PET-OMAD-S (machine-learned potential) gives Ti<sub>2</sub>Al<sub>3</sub>InN<sub>6</sub> (P1, #1) a wavenumber of the lowest-lying optical phonon at the Brillouin zone centre (negative if imaginary) of 124.5 1/cm.